Simulation summary

| Formula | Space group | Case | Method | Remark | Result |
|---|---|---|---|---|---|
| first intermediate in the aqueous cleavage of the Ge-O bond of GeF3-OSi(OH)3 (a cluster model of a silicate of Ge) by F⁻ | - | 3 further explicit waters, etchant at 1 mol/L, associative path; at this point: adduct | ωB97M-V/SMD//B3LYP-D4 | - | Ge-O WBO (bond to leaving group) 0.72; central Ge atomic charge (IAO) 1.92 e; IAO charge on the leaving O -0.99 e |
| h-BN | P63/mmc | C on N's site next to Si on B's site, at the measured lattice, charge +1, spin 1/2, about Cs symmetry, nucleus: B with 2 N at 1.43 to 1.44 Å and 1 C at 1.51 Å, 1.51 Å from the atom with the most spin, mean of 2 alike | r2SCAN on HSE06 geometries | in a test radical the isotropic part was over 25% off the all-electron value | isotropic ¹¹B hyperfine coupling constant -22.4 MHz; ¹¹B anisotropic hyperfine constant b (A∥ = a + 2b) 2.29 MHz |
| α-aluminium oxide | #167 | Au_Al defect, charge 0, spin 1, about C3 symmetry, nucleus: Au with 6 O at 2.06 to 2.16 Å, part of the defect and with the most spin | PBEsol on HSE06 geometries | - | Voronoi spin population of the atom 0.889 electrons |
| amorphous InGaZnO_x (In/Ga/Zn molar ratio 3/1/1) | - | 42 In atoms, defect-free quenched configuration #8 | r²SCAN | such values missed their lab check, which had only other elements; a learned potential made the glass | avg. ¹¹⁵In QCC magnitude (C_Q, all sites) 192 MHz; mean indium-115 quadrupolar coupling magnitude C_Q for the 21 atoms with 5 oxygen nearest neighbours 201 MHz; mean indium-115 quadrupolar coupling magnitude C_Q for the 19 atoms with 6 oxygen nearest neighbours 190 MHz |
| third transition state in the aqueous cleavage of the Si-Sb bond of SiF3-SbH2 (a cluster model of antimony-doped silicon) by water | - | 3 further explicit waters, in pure water, associative path; at this point: 3 H transfers | ωB97M-V/SMD//B3LYP-D4 | - | central Si atomic charge (IAO) 2.10 e; IAO charge on the leaving Sb -0.27 e |
| gaseous AlMe(OH)2 | - | name: dihydroxo(methyl)aluminium | binary-encounter-Bethe (BEB) theory on G0W0 levels//ωB97X-D3(BJ) | not checked against measurements | rate coefficient for ionization by electron impact (Maxwell–Boltzmann distribution, k_BT_e = 2 eV) 1.4e-16 m³/s; rate coefficient for ionization by electron impact (Maxwell–Boltzmann distribution, k_BT_e = 3 eV) 1.4e-15 m³/s; rate coefficient for ionization by electron impact (Maxwell–Boltzmann distribution, k_BT_e = 5 eV) 1.1e-14 m³/s; rate coefficient for ionization by electron impact (Maxwell–Boltzmann distribution, k_BT_e = 10 eV) 6.3e-14 m³/s |
| Ti-substituted Pca2₁ HfO2, 12.5% of cation sites | - | (001)-oriented film at -2% epitaxial strain, biaxial, one Hf28Ti4O64 special quasirandom structure, uniform switching through the Pbcm phase, oxygen ions passing through the cation planes | LDA | not checked against measurements | switching barrier E_b 119.4 meV per formula unit; total energy change on polarization reversal with the dopant configuration frozen 0.1 meV per formula unit; spontaneous polarisation along c, taken as half the switched charge 66.2 μC/cm² |
| amorphous Ga-Zn oxide (Ga:Zn = 5:1) | - | O atom (bonded to 3 Ga at 1.81 to 1.88 Å) (the lower in coupling of 2 such), defect-free, quenched sample 5 | HSE06 on r2SCAN geometries | such values missed their lab check; a learned potential made the glass | C_Q (e²qQ/h) of ¹⁷O 5.05 MHz |
| vacuum-separated HfO2 (001) slab containing 6 cation planes and constructed from the non-centrosymmetric orthorhombic structure (space group Pca2_1) | - | polar c axis, 1×2 cell, 2 OH⁻ on the P+ face and 2 H⁺ on the P− face, 1 Be_Hf + 1 V_O per 52 Å² cell, Be in the outermost cation layer of the P+ face | r2SCAN on r2SCAN+rVV10 geometries | the same calculation in r2SCAN+rVV10 missed its lab check; includes a lasting rearrangement of the host; includes a rearrangement of a face with the dopants in the middle | Be segregation energy relative to the film center, negative when favorable -0.431 eV per Be |
| diamond (carbon) | - | Co_C defect, charge 0, spin 1/2, about C2v symmetry, nucleus: C with 4 C at 1.53 to 1.55 Å, 3.84 Å from the atom with the most spin, mean of 4 alike | DD-PBE0 on HSE06 geometries | - | isotropic HFCC for ¹³C 7.76 MHz; b(¹³C) (where A∥ = a + 2b) 1.11 MHz; Voronoi spin population of the atom 0.008 electrons |
| T-phase (P4mm) PbZr0.5Ti0.5O3 (001) layer between two grounded V (001) contacts | - | 17 cation planes thick, ending in PbO, ordered alloy, bcc V strained to fit the film, single domain, planes counted from the interface that the polarization points away from | r2SCAN+rVV10 | not checked against measurements; the electrode is strained by up to 5.3%; an interface reacted | mean Bader charge per cation in cation plane 1 0.43 e; mean Bader charge per cation in cation plane 2 2.39 e; mean Bader charge per cation in cation plane 3 1.40 e; mean Bader charge per cation in cation plane 4 2.46 e; mean Bader charge per cation in cation plane 5 1.40 e; mean Bader charge per cation in cation plane 6 2.46 e |
| reaction Cu(hfac)(cod)(g) + 13/2 H2O2(g) → Cu(s) + cyclo[CH2CHCHCH2CHCHCHCH](g) + 5 CO2(g) + 5 H2O(g) + 6 HF(g) | - | cod: 1,5-cyclooctadiene, hfac: hexafluoroacetylacetonate | optB88-vdW//rev-vdW-DF2 | this method missed its lab check, putting depositions too far uphill | electronic contribution to the reaction energy -20.91 eV; reaction Gibbs energy at 200 °C with all gaseous species at partial pressures of 1 bar -27.88 eV; reaction Gibbs energy at 300 °C with all gaseous species at partial pressures of 1 bar -29.22 eV; reaction Gibbs energy at 400 °C with all gaseous species at partial pressures of 1 bar -30.56 eV |